Q: What does r²SCAN on HSE06 geometries give for S on O's site next to Ti on Hf's site in monoclinic HfO2 (space group P21/c) (charge +1, spin 1/2, on the O site with 3 Hf at a mean 2.08 Å, about C1 symmetry, nucleus: Ti with 6 O at 1.87 to 2.45 Å and 1 S at 2.32 Å, part of the defect, 2.32 Å from the atom with the most spin) (remark: not checked against measurements; this charge is never the stable one)?
A: The quadrupole coupling eQVzz/h of ⁴⁷Ti is -36.9 MHz.